Relaxed structures from a DFT study of a neutral C atom on Si's site in clean Si(001)-2×1, with its top layer of Ge

They can include metastable forms and reference structures, such as a clean host or a free molecule. Learned potentials proposed many of the starting structures, and made any amorphous part.

A slab (CGe16H32Si207), relaxed in r2SCAN+rVV10 with the first 64 atoms held:
256
Lattice="15.3748 0 0 0 15.3748 0 0 0 32.5" pbc="T T F"
H 1.133 1.922 6
H 2.711 1.922 6
H 4.977 1.922 6
H 6.554 1.922 6
H 8.82 1.922 6
H 10.398 1.922 6
H 12.664 1.922 6
H 14.242 1.922 6
H 1.133 5.766 6
H 2.711 5.766 6
H 4.977 5.766 6
H 6.554 5.766 6
H 8.82 5.766 6
H 10.398 5.766 6
H 12.664 5.766 6
H 14.242 5.766 6
H 1.133 9.609 6
H 2.711 9.609 6
H 4.977 9.609 6
H 6.554 9.609 6
H 8.82 9.609 6
H 10.398 9.609 6
H 12.664 9.609 6
H 14.242 9.609 6
H 1.133 13.453 6
H 2.711 13.453 6
H 4.977 13.453 6
H 6.554 13.453 6
H 8.82 13.453 6
H 10.398 13.453 6
H 12.664 13.453 6
H 14.242 13.453 6
Si 0 1.922 6.968
Si 3.844 1.922 6.968
Si 7.687 1.922 6.968
Si 11.531 1.922 6.968
Si 0 5.766 6.968
Si 3.844 5.766 6.968
Si 7.687 5.766 6.968
Si 11.531 5.766 6.968
Si 0 9.609 6.968
Si 3.844 9.609 6.968
Si 7.687 9.609 6.968
Si 11.531 9.609 6.968
Si 0 13.453 6.968
Si 3.844 13.453 6.968
Si 7.687 13.453 6.968
Si 11.531 13.453 6.968
Si 0 0 8.327
Si 3.844 0 8.327
Si 7.687 0 8.327
Si 11.531 0 8.327
Si 0 3.844 8.327
Si 3.844 3.844 8.327
Si 7.687 3.844 8.327
Si 11.531 3.844 8.327
Si 0 7.687 8.327
Si 3.844 7.687 8.327
Si 7.687 7.687 8.327
Si 11.531 7.687 8.327
Si 0 11.531 8.327
Si 3.844 11.531 8.327
Si 7.687 11.531 8.327
Si 11.531 11.531 8.327
Si 1.921 -0.001 9.682
Si 5.766 0 9.687
Si 9.61 0 9.681
Si 13.454 0 9.687
Si 1.921 3.843 9.682
Si 5.765 3.843 9.687
Si 9.609 3.844 9.681
Si 13.453 3.844 9.687
Si 1.921 7.687 9.682
Si 5.766 7.687 9.687
Si 9.61 7.687 9.681
Si 13.453 7.687 9.687
Si 1.92 11.531 9.682
Si 5.765 11.531 9.687
Si 9.61 11.532 9.682
Si 13.454 11.532 9.687
Si 1.919 1.921 11.038
Si 5.765 1.921 11.048
Si 9.61 1.921 11.037
Si 13.453 1.922 11.046
Si 1.92 5.765 11.038
Si 5.765 5.766 11.048
Si 9.611 5.766 11.037
Si 13.454 5.766 11.048
Si 1.92 9.609 11.037
Si 5.765 9.61 11.047
Si 9.611 9.609 11.037
Si 13.454 9.609 11.046
Si 1.918 13.453 11.039
Si 5.765 13.453 11.048
Si 9.612 13.453 11.039
Si 13.457 13.454 11.049
Si 0.004 1.921 12.403
Si 3.835 1.921 12.4
Si 7.694 1.921 12.399
Si 11.527 1.922 12.4
Si 0.006 5.766 12.404
Si 3.836 5.765 12.4
Si 7.694 5.765 12.4
Si 11.527 5.766 12.401
Si 0.004 9.608 12.403
Si 3.836 9.61 12.4
Si 7.694 9.609 12.399
Si 11.527 9.609 12.4
Si 0.005 13.454 12.411
Si 3.834 13.453 12.398
Si 7.695 13.454 12.401
Si 11.53 13.453 12.401
Si 0.002 0.005 13.771
Si 3.824 -0.002 13.757
Si 7.694 0 13.76
Si 11.523 0.001 13.759
Si 0.012 3.842 13.762
Si 3.836 3.843 13.758
Si 7.702 3.842 13.757
Si 11.529 3.843 13.759
Si 0.005 7.688 13.764
Si 3.828 7.688 13.758
Si 7.695 7.688 13.758
Si 11.521 7.688 13.759
Si 0.01 11.527 13.766
Si 3.834 11.533 13.758
Si 7.702 11.531 13.758
Si 11.531 11.53 13.759
Si 1.917 0.009 15.147
Si 13.444 0.002 15.114
Si 1.925 3.845 15.14
Si 5.77 3.842 15.093
Si 9.616 3.842 15.134
Si 13.458 3.841 15.103
Si 1.918 7.69 15.141
Si 5.76 7.688 15.093
Si 9.608 7.688 15.134
Si 13.447 7.686 15.105
Si 1.925 11.531 15.142
Si 5.768 11.533 15.091
Si 9.62 11.532 15.133
Si 13.457 11.524 15.11
Si 5.755 15.373 15.091
Si 9.611 15.372 15.135
Si 5.759 1.918 16.44
Si 5.767 5.765 16.44
Si 5.763 9.612 16.441
Si 5.761 13.453 16.442
Si 1.93 1.933 16.52
Si 9.617 1.919 16.499
Si 13.452 1.927 16.467
Si 1.922 5.767 16.506
Si 9.613 5.764 16.499
Si 13.454 5.762 16.454
Si 1.927 9.609 16.513
Si 9.617 9.612 16.498
Si 13.453 9.6 16.467
Si 13.444 13.447 16.46
Si 1.907 13.456 16.504
Si 9.614 13.451 16.503
Si 7.658 1.905 17.809
Si 15.352 1.927 17.849
Si 3.877 5.773 17.829
Si 7.661 5.763 17.822
Si 11.559 5.758 17.838
Si 15.348 5.765 17.84
Si 3.881 9.612 17.843
Si 7.662 9.62 17.813
Si 15.353 9.606 17.849
Si 3.862 13.465 17.82
Si 7.659 13.451 17.823
Si 15.334 13.451 17.848
Si 3.885 1.947 17.854
Si 11.554 1.926 17.854
Si 11.554 9.597 17.852
Si 11.553 13.441 17.853
Si 3.902 0.006 19.184
Si 15.34 0.001 19.205
Si 7.619 3.821 19.156
Si 3.9 3.881 19.22
Si 11.546 3.851 19.218
Si 15.323 3.851 19.209
Si 3.929 7.682 19.199
Si 7.671 7.7 19.16
Si 11.596 7.667 19.208
Si 15.368 7.68 19.207
Si 7.614 11.533 19.182
Si 11.54 11.514 19.218
Si 15.292 11.528 19.21
Si 3.853 11.551 19.18
Si 7.662 15.368 19.181
Si 11.596 15.371 19.205
Si 1.943 0.009 20.458
Si 9.547 3.805 20.456
Si 1.92 3.87 20.473
Si 9.617 7.623 20.456
Si 1.974 7.685 20.471
Si 1.889 11.545 20.458
Si 9.557 11.493 20.477
Si 9.628 15.339 20.458
Si 5.786 0.006 20.617
Si 13.434 3.84 20.647
Si 5.827 7.688 20.631
Si 13.489 7.685 20.642
Si 5.725 11.568 20.615
Si 13.471 0 20.663
Si 5.796 3.893 20.659
Si 13.411 11.514 20.671
Si 1.929 1.934 21.791
Si 9.602 1.881 21.8
Si 9.413 5.701 21.82
Si 2.034 5.778 21.84
Si 9.57 9.545 21.805
Si 1.911 9.62 21.791
Si 9.593 13.421 21.806
Si 1.913 13.465 21.805
Si 5.757 1.932 21.985
Si 13.466 5.766 22.02
Si 5.727 9.641 21.97
Si 5.759 13.477 22.027
Si 13.452 1.929 22.056
Si 6.1 5.812 22.075
Si 13.429 9.582 22.066
Si 13.439 13.447 22.053
C 7.841 5.854 22.941
Si 11.398 5.855 23.218
Si 3.778 1.817 23.274
Si 11.439 1.787 23.317
Si 0.096 2.057 23.3
Si 7.72 2.185 23.255
Si 0.121 5.637 23.307
Si 3.981 5.913 23.317
Si 11.4 9.426 23.316
Si 3.762 9.51 23.276
Si 0.079 9.72 23.306
Si 7.675 9.736 23.273
Si 0.07 13.322 23.315
Si 7.757 13.405 23.298
Si 3.764 13.608 23.298
Si 11.431 13.562 23.313
Ge 8.452 7.544 23.838
Ge 0.943 0 24.112
Ge 8.598 0.143 24.128
Ge 3.002 3.896 24.096
Ge 10.54 3.858 24.067
Ge 0.982 7.678 24.114
Ge 10.567 11.499 24.105
Ge 2.909 11.555 24.107
Ge 8.047 4.331 24.495
Ge 10.787 7.572 24.847
Ge 3.328 0.031 24.904
Ge 10.98 -0.001 24.916
Ge 0.607 3.85 24.908
Ge 3.378 7.71 24.891
Ge 0.531 11.522 24.913
Ge 8.186 11.538 24.889

A slab (CGe16H32Si207), relaxed in r2SCAN+rVV10 with the first 64 atoms held:
256
Lattice="15.3748 0 0 0 15.3748 0 0 0 32.5" pbc="T T F"
H 1.133 1.922 6
H 2.711 1.922 6
H 4.977 1.922 6
H 6.554 1.922 6
H 8.82 1.922 6
H 10.398 1.922 6
H 12.664 1.922 6
H 14.242 1.922 6
H 1.133 5.766 6
H 2.711 5.766 6
H 4.977 5.766 6
H 6.554 5.766 6
H 8.82 5.766 6
H 10.398 5.766 6
H 12.664 5.766 6
H 14.242 5.766 6
H 1.133 9.609 6
H 2.711 9.609 6
H 4.977 9.609 6
H 6.554 9.609 6
H 8.82 9.609 6
H 10.398 9.609 6
H 12.664 9.609 6
H 14.242 9.609 6
H 1.133 13.453 6
H 2.711 13.453 6
H 4.977 13.453 6
H 6.554 13.453 6
H 8.82 13.453 6
H 10.398 13.453 6
H 12.664 13.453 6
H 14.242 13.453 6
Si 0 1.922 6.968
Si 3.844 1.922 6.968
Si 7.687 1.922 6.968
Si 11.531 1.922 6.968
Si 0 5.766 6.968
Si 3.844 5.766 6.968
Si 7.687 5.766 6.968
Si 11.531 5.766 6.968
Si 0 9.609 6.968
Si 3.844 9.609 6.968
Si 7.687 9.609 6.968
Si 11.531 9.609 6.968
Si 0 13.453 6.968
Si 3.844 13.453 6.968
Si 7.687 13.453 6.968
Si 11.531 13.453 6.968
Si 0 0 8.327
Si 3.844 0 8.327
Si 7.687 0 8.327
Si 11.531 0 8.327
Si 0 3.844 8.327
Si 3.844 3.844 8.327
Si 7.687 3.844 8.327
Si 11.531 3.844 8.327
Si 0 7.687 8.327
Si 3.844 7.687 8.327
Si 7.687 7.687 8.327
Si 11.531 7.687 8.327
Si 0 11.531 8.327
Si 3.844 11.531 8.327
Si 7.687 11.531 8.327
Si 11.531 11.531 8.327
Si 1.921 0 9.681
Si 5.765 0 9.687
Si 9.61 0 9.681
Si 13.454 0 9.687
Si 1.921 3.844 9.682
Si 5.765 3.844 9.687
Si 9.609 3.844 9.682
Si 13.453 3.844 9.687
Si 1.921 7.687 9.681
Si 5.765 7.688 9.687
Si 9.61 7.687 9.681
Si 13.454 7.687 9.687
Si 1.921 11.531 9.681
Si 5.765 11.531 9.687
Si 9.61 11.532 9.681
Si 13.454 11.532 9.687
Si 1.919 1.921 11.037
Si 5.764 1.921 11.048
Si 9.611 1.921 11.037
Si 13.454 1.922 11.047
Si 1.92 5.766 11.038
Si 5.765 5.766 11.048
Si 9.611 5.766 11.038
Si 13.455 5.766 11.049
Si 1.919 9.61 11.036
Si 5.764 9.61 11.048
Si 9.611 9.61 11.037
Si 13.454 9.609 11.047
Si 1.917 13.453 11.037
Si 5.764 13.453 11.048
Si 9.612 13.453 11.038
Si 13.458 13.453 11.049
Si 0.005 1.92 12.404
Si 3.834 1.921 12.399
Si 7.694 1.92 12.399
Si 11.528 1.922 12.4
Si 0.007 5.765 12.406
Si 3.835 5.766 12.4
Si 7.694 5.766 12.4
Si 11.528 5.766 12.401
Si 0.005 9.609 12.403
Si 3.833 9.611 12.399
Si 7.694 9.61 12.399
Si 11.528 9.61 12.4
Si 0.008 13.453 12.411
Si 3.832 13.454 12.397
Si 7.694 13.453 12.4
Si 11.531 13.453 12.401
Si 0.006 0.002 13.771
Si 3.824 -0.001 13.758
Si 7.695 -0.001 13.76
Si 11.525 0 13.759
Si 0.014 3.841 13.764
Si 3.833 3.843 13.758
Si 7.702 3.842 13.756
Si 11.53 3.843 13.759
Si 0.008 7.689 13.765
Si 3.828 7.689 13.758
Si 7.695 7.689 13.757
Si 11.523 7.689 13.758
Si 0.01 11.527 13.769
Si 3.826 11.534 13.756
Si 7.701 11.531 13.758
Si 11.531 11.531 13.759
Si 13.448 0 15.111
Si 1.926 3.842 15.144
Si 5.768 3.841 15.09
Si 9.617 3.841 15.133
Si 13.459 3.841 15.105
Si 1.92 7.689 15.145
Si 5.76 7.69 15.092
Si 9.61 7.69 15.133
Si 13.451 7.691 15.104
Si 5.76 11.535 15.084
Si 9.619 11.533 15.132
Si 13.456 11.528 15.112
Si 5.755 15.373 15.09
Si 9.612 15.371 15.133
Si 1.919 0.006 15.15
Si 1.922 11.527 15.15
Si 5.761 1.919 16.439
Si 5.766 5.764 16.435
Si 13.462 5.767 16.45
Si 5.756 9.619 16.435
Si 5.754 13.451 16.438
Si 1.931 1.928 16.525
Si 9.621 1.917 16.497
Si 13.457 1.923 16.464
Si 1.924 5.765 16.509
Si 9.618 5.766 16.495
Si 1.927 9.604 16.524
Si 9.617 9.614 16.498
Si 13.455 9.605 16.468
Si 1.901 13.454 16.512
Si 9.611 13.451 16.504
Si 13.441 13.451 16.463
Si 7.662 1.905 17.805
Si 11.56 1.92 17.849
Si 3.881 5.765 17.832
Si 7.662 5.766 17.811
Si 11.568 5.765 17.829
Si 15.351 5.765 17.844
Si 7.654 9.633 17.802
Si 7.651 13.448 17.817
Si 3.858 13.452 17.822
Si 3.89 1.937 17.857
Si 15.352 1.926 17.854
Si 3.887 9.601 17.853
Si 11.555 9.605 17.852
Si 15.351 9.604 17.858
Si 11.549 13.45 17.857
Si 15.327 13.456 17.857
Si 7.636 3.826 19.146
Si 7.658 7.712 19.136
Si 11.581 0.001 19.218
Si 15.32 0.007 19.22
Si 3.905 3.871 19.223
Si 11.576 3.852 19.196
Si 15.328 3.851 19.212
Si 3.938 7.667 19.21
Si 11.604 7.674 19.203
Si 15.365 7.677 19.218
Si 3.857 11.54 19.19
Si 7.614 11.538 19.185
Si 11.54 11.524 19.222
Si 15.291 11.53 19.214
Si 3.889 15.367 19.184
Si 7.65 15.363 19.172
Si 9.581 3.836 20.422
Si 9.603 7.696 20.415
Si 1.93 0.004 20.46
Si 1.925 3.863 20.477
Si 1.978 7.679 20.475
Si 1.889 11.539 20.463
Si 9.556 11.528 20.482
Si 9.6 15.36 20.465
Si 5.816 3.877 20.65
Si 5.846 7.665 20.641
Si 5.731 11.548 20.627
Si 5.778 15.351 20.61
Si 13.45 0.019 20.689
Si 13.443 3.841 20.653
Si 13.485 7.678 20.658
Si 13.411 11.521 20.677
Si 9.545 5.772 21.741
Si 1.911 1.927 21.795
Si 9.627 1.925 21.775
Si 2.047 5.771 21.842
Si 1.917 9.614 21.797
Si 9.578 9.584 21.798
Si 9.592 13.449 21.83
Si 1.908 13.461 21.805
Si 5.721 1.909 21.962
Si 13.451 5.759 22.041
Si 5.74 9.613 21.982
Si 5.759 13.457 22.042
Si 13.398 1.95 22.091
Si 6.137 5.772 22.08
Si 13.435 9.587 22.066
Si 13.434 13.453 22.062
C 7.924 5.785 22.929
Si 7.698 1.986 23.219
Si 11.384 5.786 23.237
Si 3.761 1.796 23.275
Si 0.071 2.064 23.302
Si 0.125 5.635 23.301
Si 4.002 5.897 23.317
Si 3.77 9.494 23.283
Si 11.404 9.452 23.306
Si 0.083 9.719 23.311
Si 7.701 9.656 23.271
Si 0.068 13.324 23.317
Si 7.748 13.317 23.334
Si 3.755 13.595 23.299
Si 11.435 13.587 23.339
Si 11.359 1.969 23.352
Ge 8.656 4.116 23.85
Ge 8.567 7.486 23.85
Ge 0.929 0.008 24.111
Ge 3.008 3.884 24.093
Ge 0.986 7.673 24.114
Ge 2.909 11.538 24.109
Ge 10.573 11.516 24.108
Ge 8.679 15.373 24.169
Ge 10.936 3.952 24.781
Ge 10.881 7.571 24.822
Ge 3.315 0.016 24.909
Ge 11.039 0.074 24.892
Ge 0.618 3.851 24.905
Ge 3.386 7.694 24.892
Ge 0.532 11.521 24.916
Ge 8.194 11.452 24.899
